Computed values

W(NtBu)2(NMe2)2 adsorbed on bare Ta(110), not dissociated, surface concentration 0.81E14 cm-2 by rev-vdW-DF2 (remark: at best metastable, as a reacted form is lower in r2SCAN+rVV10) → shortest interfacial W-Ta bond, adsorbate W to substrate Ta 2.71 Å